| Crystal | Symmetry | Method | Absorption cross section per unit volume of a small sphere in water from 400 to 700 nm [μm²/μm³] | Absorption cross section per unit volume of a small sphere in water from 700 to 1350 nm [μm²/μm³] |
|---|---|---|---|---|
| LaCo2Si | P63/mmc, No. 194 | r2SCAN | 20 | 6.4 |
| La2MgIr3Si4 | P-4m2 | r2SCAN | 22 | 6.1 |
| MgMn4GaC2 | P-6m2, No. 187 | r2SCAN | 14 | 5.3 |
| BaCaRu2Si2 | P4mm | r2SCAN | 19 | 8.5 |
| Th2Ru6C5 | P4/mbm, No. 127 | r2SCAN | 12 | 4.4 |
| Sc5Zn2Sn | I4/mcm | r2SCAN | 21 | 7.0 |
| Ba5Si6 | Cmmm, No. 65 | r2SCAN | 12 | 8.3 |
| La3Au3Si2 | Cmcm, No. 63 | r2SCAN | 20 | 5.3 |
| MgPt5P | P4/mmm | r2SCAN | 11 | 3.3 |
| Ca4Zn3 | R-3m, No. 166 | r2SCAN | 43 | 4.6 |
| Ti3VRu2 | P4/mmm, No. 123 | r2SCAN | 8.1 | 3.1 |
| IrPd3Ge2 | Ibam, No. 72 | r2SCAN | 12 | 5.0 |